Computed values

| compound | space group | method | result | expt. |
|---|---|---|---|---|
| stibnite Sb2S3 | Pnma | r²SCAN | ε∞ 11.20 | electronic permittivity = 7.2 (in the basal plane, 320 K, infrared reflectance) |
| K2 Ni1 Se2 | Immm | r²SCAN | ε∞ 5.73 | - |
| As4 S3 Te3 | P2_1 | r²SCAN | ε∞ 10.67 | - |
| B2 silver(I) chloride | - | r²SCAN | ε∞ 5.08; wavenumber of the softest optical phonon 71 cm-1; maximum zone-center phonon frequency with LO-TO splitting 164 cm-1; Ag Einstein frequency (other atoms held fixed) 55 cm-1 | AgCl (NaCl type, Fm-3m): electronic permittivity = 4.01 |
| NaOH·H2O | Pna2_1 | r²SCAN | ε∞ 2.21; lowest optical phonon frequency ω_opt(Γ) 63 cm-1; maximum zone-center phonon frequency with LO-TO splitting 3616 cm-1; mean wavenumber of the polar vibrational modes 135 cm-1 | - |
| H1 Na5 O8 P2 | Pmn2_1 | r²SCAN | ε∞ 2.14; lowest optical phonon frequency ω_opt(Γ) 34 cm-1; maximum zone-center phonon frequency with LO-TO splitting 3470 cm-1; mean wavenumber of the polar vibrational modes 110 cm-1 | - |
| Ra2LaI2Br5 | P21/m | r²SCAN | ε∞ 3.97 | - |
| Cu1 Se3 Tl1 Zr1 | Cmcm | r²SCAN | ε∞ 11.95 | - |
| I2 K1 Na1 O6 | R3 | r²SCAN | ε∞ 3.19; lowest optical phonon frequency ω_opt(Γ) 65 cm-1; maximum zone-center phonon frequency with LO-TO splitting 818 cm-1; mean wavenumber of the polar vibrational modes 99 cm-1 | - |
| Na3BO3 | Cmc21 | PBEsol | ε∞ 2.51; lowest optical phonon frequency ω_opt(Γ) 91 cm-1; maximum zone-center phonon frequency with LO-TO splitting 1316 cm-1; 1/ε∞ − 1/ε_0 0.274 | - |
| CsLiPb2Te3 | R3m | r²SCAN | ε∞ 9.49 | - |
| Cs2 F6 Lu1 Rb1 | Fm-3m | r²SCAN | ε∞ 2.14; lowest optical phonon frequency ω_opt(Γ) -66 cm-1; maximum zone-center phonon frequency with LO-TO splitting 504 cm-1 | - |